PBE+D3(BJ) gives a sheet of 1T-PtSe2 (P-3m1) (1 layer) a ΔE_f of -0.22 eV per atom.